Formula; Space group; Case; Functional; Remark; Result
orthorhombic ScGaAl2N4; Cmmm; uniaxial strain ∥ [100]: -1.2%; TM; -; calculated band gap 2.23 eV
orthorhombic Sr2BeAs2; Cmc2_1; -; vdW-DF3-opt1; -; V/N 25.8 Å3/atom
tetragonal LaCo5Al2; I4/mmm; -; DFT (PBEsol); -; ΔE_f -0.07 eV/atom
tetragonal CaAlSi; I4_1md; -; SevenNet-l3i5 (machine-learned potential); -; "G_H 26.79 GPa; VRH Young's modulus 69.51 GPa; elastic constant C11 86.49 GPa; elastic constant C12 28.63 GPa; elastic constant C13 43.87 GPa; elastic constant C33 124.2 GPa"
hexagonal Mg4IrAuSn2; P-6m2; -; HISS; -; calculated band gap 0.00 eV
r-BN; -; -; rev-vdW-DF2; -; lowest optical phonon frequency at Γ (imaginary shown as negative) 741.0 cm^-1
cubic Ni4SnSiO8; F-43m; -; TM; -; largest single-site spin moment (m_max) 1.624 μ_B
tetragonal Tl3BiS4; I4/mmm; -; PET-MAD-S 1.6 (machine-learned potential); without LO-TO splitting; highest optical phonon frequency at Γ 219 cm^-1
Sc2Se2Te; Immm; +1.5% biaxial strain in the (100) plane, other dimensions held; GW (G₀W₀@r2SCAN); -; calculated band gap 1.92 eV
orthorhombic Co2Ni3Ru3; Immm; -; DFT (r2SCAN); -; ΔE_f 0.16 eV/atom
rhombohedral KNa2Cu3P2; R-3m; -; DFT (r2SCAN); doubtful; average electron effective mass 0.21 m₀
tetragonal Ba2HfO4; I4/mmm; -; DFT (r2SCAN); -; maximum phonon frequency at Γ (simulation cell) 801.4 cm^-1